First-principles data

Calculations on Mn7InN2 (space group #123) with DFT-r2SCAN yield a calculated density of 6.68 g/cm3, an energy above the convex hull of competing phases of 1 meV atom⁻¹, a cohesive energy per atom of 3.78 eV per atom and a density of states at the Fermi level of 0.53 per eV per atom.
Calculations on the (01-14) face of AlGeP (space group #156) with DFT-r2SCAN (remark: may be polar) yield a γ_surf of 1.1 J m-2.
Calculations on the (221) face of CoAl6 (space group #63) (treated as non-magnetic) with DFT-r2SCAN yield a work function Φ of 4.3 eV.
With DFT-r2SCAN, we obtain for SrFe4As12 skutterudite a formation enthalpy of -0.3 eV per atom.